Computed values

HSE06 hybrid DFT predicts that CsTlO2 [I-42d] has a theoretical band gap of 1.81 eV.